Simulation summary

P (space group P-3m1), sheet, 3 layers by r2SCAN+D3(BJ) → electron affinity 4.55 eV